First-principles data

According to PBE0-D3(BJ)/SMD//B3LYP-D4 with no outer waters, the aqueous conversion of [Ba(C2H4O7P2)(H2O)4]²⁻ (distorted capped trigonal prismatic, singlet, ligand bound by 3 phosphoryl O, protonated at alcohol O) to [Ba(C2H4O7P2)(H2O)6]²⁻ (dodecahedral, singlet, ligand bound by 2 phosphoryl O, protonated at alcohol O) (balanced by liquid water; ligand, in any protonation state: 1-hydroxyethane-1,1-diphosphonate) (remark: not checked against measurements) has a standard Gibbs energy change (ΔG°, 25 °C) of 12.5 kJ/mol.
According to r2SCAN on HSE06 geometries, a cobalt-for-hafnium substitution in ordered Hf₀.₅Zr₀.₅O₂ (space group #7) (polar orthorhombic phase, Hf and Zr in alternate (001) planes, charge -2, spin 3/2, about C1 symmetry, nucleus: O with 2 Zr at 2.08 to 2.20 Å, 1 Hf at 2.16 Å and 1 Co at 2.28 Å, 2.28 Å from the atom with the most spin) has a nuclear quadrupole coupling constant of ¹⁷O of -1.61 MHz and an integrated spin magnetization in the atom's Voronoi volume of 0.035 electrons.
According to r2SCAN-D4/SMD//B3LYP-D4, the aqueous cleavage of the Si-H bond of SiH2(CH3)-H (a cluster model of hydrogen-rich SiC or SiCO) by F⁻ (3 additional explicit H₂O, etchant at 1 mol L⁻¹, alternative pathway (associative) rather than the lowest found) (remark: this method missed its lab check; rough, as a constrained structure stands in for a saddle) has a Δ‡G at 25 °C (greatest increase from the reactants or any preceding local minimum) of 97.3 kJ/mol.
According to RPBE//r2SCAN+rVV10, the reaction Cu* + dmpe(g) → Cu(dmpe)* (dmpe = 1,2-bis(dimethylphosphino)ethane) at a top Cu atom (originally bonded to 3 Cl) on CuCl(110) surface (1.60 nm² slab cell) (remark: not checked against measurements; the whole slab distorted, so it may not be the real surface) has a ΔE_uptake of the ligand of -0.83 eV.